Within a mean-field microkinetic model on r2SCAN+rVV10//rev-vdW-DF2 (worse than guessing on published processes), thermal ALD of Ru on Ru(0001) from Ru(MeCp)2, then HI, then H2 (doses: 10 Pa for 2 s then 100 Pa for 10 s then 100 Pa for 10 s, with 5 s purges) (remark: this model missed its lab check; the model has no sink for the precursor's carbon, so any that stays limits growth; no growth of Ru, with solid C favoured; that may be false, as this functional puts deposition too far uphill) is found to have a net number of Ru atoms deposited per unit area per cycle at 100 °C of 0.00 atoms/nm², a net number of Ru atoms deposited per unit area per cycle at 200 °C of 0.00 atoms/nm² and a net number of Ru atoms deposited per unit area per cycle at 300 °C of 0.00 atoms/nm².